Computed values

Within DFT (r2SCAN), iron substituting for gallium together with added hydrogen near the amorphous Al$_{2}$O$_{3}$/amorphous InGaZnO$_{4}$ interface (at a depth of 2.3 Å in amorphous InGaZnO$_{4}$ from interface 1) (remark: one site in one model; not checked against measurements) is found to have a binding energy E$_{b}$ referenced to an isolated H atom, positive for a bound state, with the defect charge unchanged at +2 of 4.81 eV, a binding energy E$_{b}$ referenced to an isolated H atom, positive for a bound state, with the defect charge unchanged at +1 of 4.21 eV, a binding energy E$_{b}$ referenced to an isolated H atom, positive for a bound state, with the defect charge unchanged at 0 of 2.32 eV, a dissociation energy for release of a free H atom, E$_{F}$ = E$_{VBM}$ of a-InGaZnO$_{4}$ of 4.81 eV, an energy gain on capture of a free H atom (positive if bound), Fermi level at the centre of the a-InGaZnO$_{4}$ gap of 4.21 eV and an energy gain on capture of a free H atom (positive if bound), Fermi level at the a-InGaZnO$_{4}$ conduction band minimum of 3.68 eV. Within HISS, an N dangling bond (backed by two Si) with added H near the interface of SiO2 on Si3N4 (at a depth of 0.4 Å in amorphous Si$_{3}$N$_{4}$ from interface 1) (remark: one site in one model; a lower structure may be missing; not checked against measurements) is found to have a binding energy E$_{b}$ referenced to an isolated H atom, positive for a bound state, with the defect charge unchanged at 0 of 5.07 eV, a dissociation energy for release of a free H atom, E$_{F}$ = E$_{VBM}$ of a-Si$_{3}$N$_{4}$ of 5.07 eV, an energy gain on capture of a free H atom (positive if bound), Fermi level at the centre of the a-Si$_{3}$N$_{4}$ gap of 3.76 eV and an energy gain on capture of a free H atom (positive if bound), Fermi level at the a-Si$_{3}$N$_{4}$ conduction band minimum of 1.12 eV. an O dangling bond (backed by one Hf) with added H near the interface of amorphous HfO2 on monolayer WSe2 (1.3 Å into the amorphous HfO2 from interface 1) was studied in HISS (remark: one site in one model; a lower structure may be missing; not checked against measurements), where its binding energy E$_{b}$ referenced to an isolated H atom, positive for a bound state, with the defect charge unchanged at 0 equals 5.37 eV, its binding energy (positive if bound) relative to a free H atom (Fermi level at the VBM of monolayer WSe2) equals 5.08 eV, its binding energy (positive if bound) relative to a free H atom (Fermi level at mid-gap of monolayer WSe2) equals 4.64 eV and its binding energy (positive if bound) relative to a free H atom (Fermi level at the CBM of monolayer WSe2) equals 3.74 eV. aluminum in place of indium plus added hydrogen close to where amorphous Al$_{2}$O$_{3}$ meets the (001) surface of bixbyite-phase In$_{2}$O$_{3}$ (located in bixbyite-type In$_{2}$O$_{3}$ at a distance of 6.6 Å from interface 1) was studied in hybrid DFT (HSE06) (remark: one site in one model; its depth differs with its charge; not checked against measurements), where its binding energy E$_{b}$ referenced to an isolated H atom, positive for a bound state, with the defect charge unchanged at +2 equals 3.43 eV and its E$_{bind}$ referenced to a free H atom (Fermi energy at the VBM of bixbyite-phase In$_{2}$O$_{3}$, positive if favorable) equals 4.81 eV. Within hybrid DFT (HSE06), an O vacancy with added H near the interface of amorphous SiO2 on amorphous InGaZnO4 (model 2) (5.7 Å into the amorphous SiO2 from interface 1) (remark: one site in one model; not checked against measurements) is found to have a binding energy E$_{b}$ referenced to an isolated H atom, positive for a bound state, with the defect charge unchanged at +1 of 3.94 eV, a binding energy E$_{b}$ referenced to an isolated H atom, positive for a bound state, with the defect charge unchanged at 0 of 1.10 eV and an energy gain on capture of a free H atom (positive if bound), Fermi level at the a-InGaZnO$_{4}$ conduction band minimum of 1.68 eV. Within DFT (r2SCAN), a regular C-C bond with added H near the interface of SiO2 on the polar faces of 4H-SiC (model 4) (1.1 Å into the 4H-SiC from interface 1, the Si face, (0001), of 4H-SiC against SiO2) (remark: one site in one model; the defect moves or rebonds away from this site; the passivant doesn't stay bonded at the defect; not checked against measurements) is found to have a binding energy E$_{b}$ referenced to an isolated H atom, positive for a bound state, with the defect charge unchanged at +1 of 3.98 eV. a Si dangling bond (backed by two Si and one Ge) with added H near the interface of HfO2/SiO2 on Si0.5Ge0.5(001) strained to Si (0.6 Å deep in Si$_{0.5}$Ge$_{0.5}$ from interface 4, the bottom (001) face of Si$_{0.5}$Ge$_{0.5}$ in contact with SiO$_{2}$) was studied in hybrid DFT (HSE06) (remark: one site in one model; a lower structure may be missing; this method missed its lab check), where its binding energy E$_{b}$ referenced to an isolated H atom, positive for a bound state, with the defect charge unchanged at 0 equals 3.30 eV, its H BE w.r.t. isolated atom (Fermi level at Si$_{0.5}$Ge$_{0.5}$ VB maximum, positive = bound) equals 3.30 eV, its H binding energy relative to the gas-phase atom (positive when bound, E$_{F}$ midway between the VBM and CBM of Si$_{0.5}$Ge$_{0.5}$) equals 3.22 eV and its H binding energy relative to the gas-phase atom (positive when bound, electron chemical potential at the Si$_{0.5}$Ge$_{0.5}$ CBM) equals 2.85 eV. Within HISS, a Si dangling bond (backed by three Si) with added H near the interface of Al2O3 on Si(001) (0.9 Å into the Si from interface 1, the upper (001) face of Si against Al2O3) (remark: one site in one model; a lower structure may be missing; the same calculation in HSE06 missed its lab check) is found to have a binding energy E$_{b}$ referenced to an isolated H atom, positive for a bound state, with the defect charge unchanged at 0 of 3.24 eV, a binding energy relative to an isolated H atom with the Fermi level at the Si valence band maximum (positive = bound) of 3.06 eV, a H binding energy with respect to the isolated atom, Fermi energy at the centre of the Si band gap (positive if binding is favourable) of 3.24 eV and a binding energy relative to an isolated H atom with the Fermi level at the Si conduction band minimum (positive = bound) of 2.70 eV.